Calculated properties

According to r²SCAN+rVV10, ZnSnSe2 (P-6m2) has a theoretical smallest direct gap of 0.772 eV.
According to DFT-r2SCAN, CdPbSSe (P3m1) (ε_[11-20] = +0.5%, uniaxial) has a hole mass (harmonic mean over directions) of 0.534 m_e, an energy relative to the unstrained cell of 0.088 meV/atom and a uniaxial stress, positive in tension of 0.270 GPa.